First-principles data

Mg14InSn in P4/mmm, No. 123, 119Sn Mössbauer effect / r²SCAN / Sn Mössbauer isomer shift with respect to CaSnO3 or SnO2: 2.13 mm/s